{"compound": "V_O in a-InGaZnO4 (cooling rate 270 K/ps)", "system": "structure 5, 168 atoms per cell, EF = EC, μ = ½E(O2)", "method": "r²SCAN", "remark": "a learned potential made the glass; not checked against measurements; corrected for the glass's own relaxation", "formation energy at the most stable site (charge +2) [eV]": 2.18}